compound & space group & case & method & result \\
\hline
LuSi2 & P6/mmm & +1.5% biaxial strain in the (0001) plane, other dimensions held & PBE+D3 & density of states within about 0.2 eV of the Fermi level 0.525 states/eV per atom; mean Fermi velocity 7.086 10⁵ m/s; energy relative to the unstrained cell 4.546 meV/atom; mean in-plane stress, positive in tension 3.317 GPa \\
trigonal PdPt$_2$ & P-3m1 & - & DFT-r2SCAN & density of states within about 0.2 eV of the Fermi level 1.790 states/eV per atom; mean Fermi velocity 3.469 10⁵ m/s \\